Calculations on the (010) surface of YNbO4 (space group Imm2) (13.2 Å film) with r2SCAN meta-GGA yield a conduction band minimum below the vacuum level of 2.68 eV.
Calculations on a sheet of Re3Te2Se2Br (space group P-1) (2 layers) with HSE06@PBE yield a conduction band minimum below the vacuum level of 4.76 eV.
With DFT (PBEsol), we obtain for the (1 1 0) surface of MgPb4S6Sn (space group P2/m, #10) (3.6 Å film) a conduction band minimum below the vacuum level of 3.64 eV.
Calculations on the (0 1 0) surface of cotunnite-type CaF2 (3.6 Å film) with DFT (PBEsol) yield a conduction band minimum below the vacuum level of 1.60 eV.
With PBE+D3(BJ), we obtain for a two-dimensional crystal of Ga2SeTe (space group P3m1, #156) (2 layers) a conduction band minimum below the vacuum level of 3.92 eV.
With rev-vdW-DF2, we obtain for a two-dimensional crystal of BrINi (space group R3m, #160) (1 layer) (remark: doubtful) a conduction band minimum below the vacuum level of 4.97 eV.
With DFT (PBEsol), we obtain for the (100) surface of SnSi2Ge3 (space group I-4m2) (8.1 Å film, hydrogen-capped) a conduction band minimum below the vacuum level of 3.55 eV.
Calculations on a two-dimensional crystal of Bi2OS2 with DFT-LDA yield a conduction band minimum below the vacuum level of 4.39 eV.
Calculations on a two-dimensional crystal of Ga3In3Se4Te2 with r2SCAN meta-GGA (remark: doubtful) yield a conduction band minimum below the vacuum level of 3.97 eV.
With DFT (PBE), we obtain for the (11-20) surface of MgS5Zn4 (space group R3m, #160) (3.9 Å film) a conduction band minimum below the vacuum level of 3.33 eV.
Calculations on the (100) surface of GaAlWO6 (space group P-421m) (4.6 Å film) with DFT (PBE) yield a conduction band minimum below the vacuum level of 5.17 eV.
Calculations on the (0 0 1) surface of KNaTe (space group Pnma, #62) (13.9 Å film) with DFT (PBEsol) yield a conduction band minimum below the vacuum level of 1.69 eV.
With HSE06@PBE, we obtain for a two-dimensional crystal of MoS4W (space group Cm, #8) (2 layers) (remark: doubtful) a conduction band minimum below the vacuum level of 3.81 eV.
Calculations on a two-dimensional crystal of Ge2SeSn2Te3 with DFT (PBE) (remark: doubtful) yield a conduction band minimum below the vacuum level of 3.58 eV.
Calculations on a two-dimensional crystal of GaTe with HSE06@PBE yield a conduction band minimum below the vacuum level of 3.65 eV.
Calculations on a two-dimensional crystal of Ge4H with HSE06 hybrid DFT yield a conduction band minimum below the vacuum level of 3.89 eV.